DFT results

| crystal | case | theory | remark | result |
|---|---|---|---|---|
| rutile germanium(IV) oxide | Al incorporated on the Ge sublattice complexed with Al incorporated on the Ge sublattice, charge 0, spin 1, about Cs symmetry, nucleus: O with 1 Al at 1.98 Å and 2 Ge at 1.98 to 2.04 Å, 2.86 Å from the atom with the most spin | DD-PBE0 on HSE06 geometries | - | ¹⁷O Fermi contact term -27.1 MHz; anisotropic part b of the ¹⁷O hyperfine interaction (A∥ = a_iso + 2b) -62.6 MHz; e²qQ/h for ¹⁷O -11.8 MHz; net unpaired spin inside the atomic Voronoi polyhedron 0.821 electrons |
| sapphire (aluminum(III) oxide) | Cl incorporated on the O sublattice complexed with La incorporated on the Al sublattice, charge 0, spin 1/2, about C1 symmetry, nucleus: O with 3 Al at 1.82 to 1.86 Å and 1 La at 2.17 Å, 2.17 Å from the atom with the most spin | hybrid DFT (HSE06) | this charge is never the stable one | ¹⁷O Fermi contact term -78.0 MHz; anisotropic part b of the ¹⁷O hyperfine interaction (A∥ = a_iso + 2b) -5.91 MHz; e²qQ/h for ¹⁷O 3.51 MHz; EFG asymmetry (V_xx − V_yy)/V_zz 0.54; net unpaired spin inside the atomic Voronoi polyhedron 0.069 electrons; integrated s spin density inside the atomic PAW sphere 0.008 electrons |